When CuTaO3 (R-3c) is calculated with DFT-r2SCAN, the elastic shear modulus is 74 GPa and the Young's modulus E is 201 GPa.
We ran DFT-r2SCAN on hexagonal Si$_{3}$Te$_{2}$Th$_{4}$ (P$\bar{6}$m2, No. 187) and found that its elastic shear modulus is 38 GPa and its Young's modulus E is 99 GPa.
When hexagonal KO$_{2}$Rh (P6$_{3}$/mmc, No. 194) is calculated with DFT-r2SCAN, the elastic shear modulus is 72 GPa and the Young's modulus E is 183 GPa.
When orthorhombic B$_{4}$W$_{2}$Zr (Immm, No. 71) is calculated with DFT-PBEsol, the elastic shear modulus is 221 GPa and the Young's modulus E is 536 GPa.
We ran DFT-r2SCAN on orthorhombic CeNd$_{2}$O$_{7}$Ti (Cmc2$_{1}$, No. 36) and found that its elastic shear modulus is 63 GPa and its Young's modulus E is 162 GPa.
We ran r²SCAN+rVV10 on trigonal Ag$_{3}$KS$_{2}$ (P$\bar{3}$m1, No. 164) and found that its elastic shear modulus is 9.7 GPa and its Young's modulus E is 24.8 GPa.
When monoclinic AuCs$_{3}$Te$_{2}$ (C2/c, No. 15) is calculated with r²SCAN+rVV10, the elastic shear modulus is 4.2 GPa and the Young's modulus E is 11.4 GPa.
When monoclinic LaNbO$_{4}$ (P2$_{1}$/c, No. 14) is calculated with DFT-r2SCAN, the elastic shear modulus is 60 GPa and the Young's modulus E is 156 GPa.
We ran r²SCAN+U on monoclinic BaF$_{5}$Ni (C2/m, No. 12) and found that its elastic shear modulus is 29 GPa and its Young's modulus E is 74 GPa.
When tetragonal Ga$_{2}$LiNaS$_{4}$ (I$\bar{4}$, No. 82) is calculated with r²SCAN+rVV10, the elastic shear modulus is 15.9 GPa and the Young's modulus E is 42.7 GPa.
We ran DFT-r2SCAN on PuCo6Ni6B6 (R-3m) and found that its elastic shear modulus is 119.9 GPa and its Young's modulus E is 304 GPa.
We ran DFT-r2SCAN on rhombohedral CdHg$_{2}$Li$_{4}$Pd (R3m, No. 160) and found that its elastic shear modulus is 14 GPa and its Young's modulus E is 39 GPa.
When tetragonal H$_{2}$Mg (I4$_{1}$/amd, No. 141) is calculated with DFT-r2SCAN, the elastic shear modulus is 22 GPa and the Young's modulus E is 56 GPa.
When TlSc2Ga3O9 (P63cm) is calculated with DFT-r2SCAN, the elastic shear modulus is 73 GPa and the Young's modulus E is 193 GPa.
When orthorhombic I$_{3}$Y (Cmcm, No. 63) is calculated with r²SCAN+rVV10, the elastic shear modulus is 10.5 GPa and the Young's modulus E is 26.9 GPa.
We ran r²SCAN+rVV10 on orthorhombic BaH$_{2}$I$_{2}$S (Pnma, No. 62) and found that its elastic shear modulus is 8 GPa and its Young's modulus E is 21 GPa.